DFT results

At the r2SCAN, intrinsic part, bands filled at 300 K level, cubic Al1 Ta3 in No. 223 shows an intrinsic spin Hall conductivity calculated with r²SCAN of -644 ħ/e S/cm and a collinear spin Hall conductivity from r2SCAN with spins parallel to the spin current of 0 ħ/e S/cm.